| Compound | Functional | Remark | Result |
|---|---|---|---|
| amorphous Hf80Al20 oxide | r²SCAN+rVV10 | a learned potential made the glass; this method failed its lab check; its conductivities tend to be low | Allen-Feldman thermal conductivity (100 K) 0.390 W/(m K); Allen-Feldman thermal conductivity (150 K) 0.553 W/(m K); Allen-Feldman thermal conductivity (200 K) 0.683 W/(m K); Allen-Feldman thermal conductivity (250 K) 0.780 W/(m K); Allen-Feldman thermal conductivity (400 K) 0.942 W/(m K); Allen-Feldman thermal conductivity (500 K) 0.994 W/(m K) |
| melt-quenched amorphous GeTeSe (atomic ratio Ge:Te:Se = 36:42:22) | r²SCAN+rVV10 | a learned potential made the glass; this method failed its lab check; its conductivities tend to be low | Allen-Feldman thermal conductivity (600 K) 0.136 W/(m K) |